DFT results

Within MACE-MPA-0 (machine-learned potential), Ga6 In1 P7 (space group No. 160) is found to have a volume per atom of 21.7 Å³ per atom.

Cu1 Ir5 (space group No. 123) was studied in r2SCAN, where its DOS near E$_F$ (about ±0.2 eV) equals 0.896 states/eV per atom, its polarization-averaged intraband plasma energy equals 7.460 eV, its in-plane Drude plasma frequency equals 7.918 eV, its ω$_p$ ∥ c equals 6.447 eV, its directionally averaged resistivity–mean free path product equals 5.460 10⁻¹⁶ Ω m² and its product of resistivity and electron mean free path in the ab plane equals 4.962 10⁻¹⁶ Ω m².

Within MACE-MPA-0 (machine-learned potential), HfZrCGe (space group P-6m2) is found to have a volume per atom of 16.2 Å³ per atom.

B1 Ga4 P5 (space group No. 82) (with the lattice vectors of Ga$_4$BAs$_5$) was studied in HISS, where its calculated bandgap equals 2.52 eV.

Within evGW0@PBEsol, Be1 Hg1 Mg2 Se4 (space group No. 160) is found to have a calculated bandgap of 1.65 eV.

Au1 Ni2 Si1 (space group No. 123) was studied in SCAN, where its DOS near E$_F$ (about ±0.2 eV) equals 0.673 states/eV per atom and its Fermi-surface average of v$_F$ equals 3.443 10⁵ m/s.

Al1 As1 Ga1 N1 (space group No. 17) ((010)-plane biaxial strain: -1%) was studied in N12-SX (remark: doubtful: the average over energy may be far from the value at the Fermi level itself, and can even change the other way), where its DOS near E$_F$ (about ±0.2 eV) equals 0.087 states/eV per atom.

Ti3P (space group Pm-3n) was studied in r²SCAN+SOC, where its volume per atom equals 14.7 Å³ per atom.

Au1 C2 K1 (space group No. 131) ((001)-plane biaxial strain: +2.4%) was studied in WC, where its E$_{strained}$ − E$_{unstrained}$ equals 18.44 meV atom⁻¹ and its average in-plane stress (tensile positive) equals 4.826 GPa.

S2 Se1 Te1 Zn4 (space group No. 6) (uniaxial [100] strain of -1.6%) was studied in r2SCAN, where its calculated E$_g$ (direct) equals 1.524 eV.

Within DD-RSH-CAM, Bi1 F6 K2 Rb1 (space group No. 146) is found to have a calculated E$_g$ (direct) of 9.400 eV.

In4SnS3 (space group I4/mmm) was studied in PBEsol, where its volume per atom equals 23.0 Å³ per atom.

Within HSE06, Mg1 O1 Y3 (space group No. 221) is found to have an E$_{form}$ of -1.26 eV/atom.

Be1 Cd2 S4 Zn1 (space group No. 160) (uniaxial [11$\bar{2}$0] strain of +1.2%) was studied in r2SCAN (remark: without LO-TO splitting), where its highest optical phonon frequency at Γ equals 608 cm-1.

Au3Cu5 (space group Cmmm) (at 9 GPa) was studied in BEEF-vdW, where its calculated bandgap equals 0.00 eV.

Within HSE06, Al4 Ga2 La1 Pd1 (space group No. 123) is found to have a lowest q = 0 optical phonon frequency ν$_{opt}$ (minus sign if imaginary) of 77.61 cm-1.

Within HSE06, Zn1 Zr1 (space group No. 221) (remark: doubtful) is found to have a calculated bandgap of 0.34 eV.

Within r2SCAN, Mg4Zn3Ga (space group P4/mmm) is found to have a DOS near E$_F$ (about ±0.2 eV) of 0.316 states/eV per atom.

Al1 Ta2 (space group No. 194) was studied in HSE06 (remark: without LO-TO splitting), where its highest optical phonon frequency at Γ equals 366 cm-1.

La2 O5 Te2 Zr2 (space group No. 139) (at a pressure of 6 GPa) was studied in PBEsol (remark: without LO-TO splitting), where its highest optical phonon frequency at Γ equals 849 cm-1.

Ge2 Mg1 O5 Zn2 (space group No. 160) was studied in SevenNet-l3i5 (machine-learned potential), where its volume per atom equals 14.0 Å³ per atom.

Within r2SCAN, intermetallic SrTaIr2Al (space group I-4m2) (same cell size and shape as SrHfIr2Al) is found to have a DOS near E$_F$ (about ±0.2 eV) of 0.645 states/eV per atom, a polarization-averaged intraband plasma energy of 3.239 eV, an in-plane Drude plasma frequency of 3.339 eV, an ω$_p$ ∥ c of 3.030 eV, a directionally averaged resistivity–mean free path product of 17.49 10⁻¹⁶ Ω m² and a product of resistivity and electron mean free path in the ab plane of 16.48 10⁻¹⁶ Ω m².

Cu1 La2 Li1 O2 Se2 (space group No. 115) was studied in r2SCAN, where its calculated bandgap equals 2.28 eV.

Cl2 I1 Na1 (space group No. 15) ((001)-plane biaxial strain: +1%) was studied in MS-B86bl, where its volume per atom equals 36.0 Å³ per atom.

Within BEEF-vdW, Rb2CdZnF6 (space group Fm-3m) (remark: doubtful) is found to have a hole effective mass m$_h$* harmonically averaged over directions of 1.183 mₑ.

Cs3RbO4 (space group C2) was studied in MACE-MPA-0 (machine-learned potential), where its transverse elastic wave velocity in the polycrystal equals 1.337 km s⁻¹ and its Debye temperature derived from elastic moduli equals 148.4 K.

Within PET-OMAD-S (machine-learned potential), Cr1 V3 (space group No. 225) is found to have an elastic constant C$_{11}$ of 267.9 GPa, an elastic constant C$_{12}$ of 143.5 GPa and an elastic constant C$_{44}$ of 0.23 GPa.

MgCd2Te3 (space group Cmc21) was studied in r2SCAN (remark: without LO-TO splitting), where its highest optical phonon frequency at Γ equals 248 cm-1.

Within PBEsol, Ge7 Si3 (space group No. 160) (ε$_{biax}$ = +2.4% in the (11$\bar{2}$0) plane, all other strains zero) is found to have an E$_{strained}$ − E$_{unstrained}$ of 14.16 meV atom⁻¹ and an average in-plane stress (tensile positive) of 4.095 GPa.

Within PBEsol, Ba4 Ge1 S4 Se4 Si1 (space group No. 6) (remark: without LO-TO splitting) is found to have a highest optical phonon frequency at Γ of 512 cm-1.

Cu1 La2 Ni1 (space group No. 38) was studied in r2SCAN, where its volume per atom equals 24.1 Å³ per atom.

Ag2 Ge1 La1 Sn1 (space group No. 107) was studied in PBEsol, where its elastic constant C$_{33}$ equals 130.8 GPa, its elastic constant C$_{44}$ equals 49.76 GPa, its polarization-averaged intraband plasma energy equals 3.956 eV, its in-plane Drude plasma frequency equals 4.143 eV, its ω$_p$ ∥ c equals 3.552 eV and its directionally averaged resistivity–mean free path product equals 23.72 10⁻¹⁶ Ω m².